Q: What does DFT-r2SCAN give for In16Sn12Bi (Cm)?
A: The shortest In–Sn distance is 2.98 Å, the nearest-neighbour Sn–Sn distance is 2.98 Å, the nearest-neighbour In–In distance is 3.04 Å and the shortest Sn–Bi distance is 3.06 Å.

Task: estimate the DFT-r2SCAN result for cubic Laves phase Ir2Ho.
Answer: color coordinate L* 85, a* value 2, b* 0.00 and metric chroma C*ab 2

Q: What does DFT-r2SCAN give for CmCu2P2 (P-3m1)?
A: The E_form (SOC) is -0.768 eV/atom and the DOS at the Fermi level (SOC included) is 0.46 per eV per atom.

Task: estimate the DFT-r2SCAN result for CuZnMo2O8 (P1).
Answer: ratio of bulk to shear moduli (K/G) 2.70, longitudinal sound velocity 4.83 km/s, transverse sound velocity 2.40 km/s, average sound velocity 2.70 km/s, Debye temperature 331 K and minimum lattice thermal conductivity 0.91 W/mK